| Formula | Space group | Method | Result |
|---|---|---|---|
| triclinic NaLa(SO4)2 | P-1 | DFT-r2SCAN | electric field gradient (EFG) Vzz at sodium nuclei 0.58 ×10²¹ V/m²; quadrupole asymmetry parameter for sodium 0.55; abs(CQ) for Na 1.46 MHz; Na NQR frequency ν_NQR (highest line) 0.764 MHz; electric field gradient (EFG) Vzz at lanthanum nuclei -3.19 ×10²¹ V/m²; quadrupole asymmetry parameter for lanthanum 0.91 |
| TiNi2Cu | I4/mmm | DFT-r2SCAN | electric field gradient (EFG) Vzz at titanium nuclei -0.09 ×10²¹ V/m²; quadrupole asymmetry parameter for titanium 0.00; abs(CQ) for Ti 0.518 MHz; Ti NQR frequency ν_NQR (highest line) 0.111 MHz; electric field gradient (EFG) Vzz at nickel nuclei 0.10 ×10²¹ V/m²; quadrupole asymmetry parameter for nickel 0.00 |
| trigonal RbAgCeCl6 | P-31c | r2SCAN+rVV10 | electric field gradient (EFG) Vzz at rubidium nuclei -2.27 ×10²¹ V/m²; quadrupole asymmetry parameter for rubidium 0.00; abs(CQ) for Rb 7.33 MHz; Rb NQR frequency ν_NQR (highest line) 3.66 MHz; electric field gradient (EFG) Vzz at silver nuclei 0.84 ×10²¹ V/m²; quadrupole asymmetry parameter for silver 0.00 |
| rhombohedral Cs2KCu3P2 | R-3m | r2SCAN+rVV10 | electric field gradient (EFG) Vzz at phosphorus nuclei -0.188 ×10²¹ V/m²; quadrupole asymmetry parameter for phosphorus 0.00 |
| monoclinic Y2CuS4 | P21/c | DFT-r2SCAN | electric field gradient (EFG) Vzz at copper nuclei 4.41 ×10²¹ V/m²; quadrupole asymmetry parameter for copper 0.83; abs(CQ) for Cu 23.5 MHz; Cu NQR frequency ν_NQR (highest line) 13.0 MHz |
| rhombohedral Sr6BiAl(BO3)6 | R-3 | DFT-r2SCAN | electric field gradient (EFG) Vzz at boron nuclei 3.10 ×10²¹ V/m²; quadrupole asymmetry parameter for boron 0.21; abs(CQ) for B 3.05 MHz; B NQR frequency ν_NQR (highest line) 1.53 MHz |
| orthorhombic Pd14CuAs | Amm2 | DFT-r2SCAN | electric field gradient (EFG) Vzz at copper nuclei 3.16 ×10²¹ V/m²; quadrupole asymmetry parameter for copper 0.09; abs(CQ) for Cu 16.8 MHz; Cu NQR frequency ν_NQR (highest line) 8.42 MHz; electric field gradient (EFG) Vzz at arsenic nuclei -4.83 ×10²¹ V/m²; quadrupole asymmetry parameter for arsenic 0.25 |
| monoclinic AgPtF5 | C2/c | DFT-r2SCAN | electric field gradient (EFG) Vzz at silver nuclei -2.10 ×10²¹ V/m²; quadrupole asymmetry parameter for silver 0.20 |